Crystal  Case  Theory  Remark  Result
Si40C44H60 model of a-SiC:H at 42 at% H  reaction Si-Si + HF → Si-F + H-Si of one molecule with one Si-Si bond, at one 2.47 Å bond picked for a low transition state, with the attacked Si bonded to 3 C and 1 Si, and the leaving Si to 3 C and 1 Si at angles of 101°, 110° and 119° to the bond  transition-state theory on r²SCAN+rVV10  not checked against measurements; the glass is a bond-switching model; other bonds change too; may be several orders of magnitude too high; no tunnelling or back reaction  log10 of the reaction rate constant k in s⁻¹ at 25 °C, starting from the molecular precursor state beside the bond 3.1; log10 of the reaction rate per bond in s⁻¹ at 25 °C, in equilibrium with the gas at 1 bar -7.7
amorphous TiO2 with 4.1 OH/nm²  MoCl5 adsorbed on a full inhibitor layer of butylphosphonic acid (bound by BuPO3H2 + OH* → PC4H10O3* + H2O; 3.4 per nm²), less one molecule per cell,, 1.46 nm² cell, gas at 10 Pa  transition-state theory on optB88-vdW//r²SCAN+rVV10  not checked against measurements; one patch of a glass that a learned potential made; the reference layer relaxed to a lower form; with estimated vibrations  base-10 logarithm of the equilibrium fractional coverage of the intact adsorbate at 400 °C, without reactions -5.5
bare Mo(110) slab  reaction MoO2Br2 → MoO2Br* + Br* at a full inhibitor layer of acetic acid (bound by AcOH → C2H3O* + O* + ½ H2; 3.9 per nm²), less one molecule per cell,, 1.54 nm² cell, gas at 10 Pa  transition-state theory on rev-vdW-DF2//r²SCAN+rVV10  not checked against measurements; an unconfirmed saddle; the product can fall back, so it assumes a further step that takes 1 s; with estimated vibrations  log10(net TOF / s⁻¹) at 250 °C, without competing reactions 2.6; log10(net TOF / s⁻¹) at 400 °C, without competing reactions 2.0; log10(net TOF / s⁻¹) at 550 °C, without competing reactions 1.7
the gas-phase dissociation Sn(NMe2) → Sn + NMe2  -  B2GP-PLYP-D3(BJ)//ωB97X-D3(BJ)  not checked against measurements; an atom's spin-orbit lowering may be too small  bond dissociation energy at 0 K 2.61 eV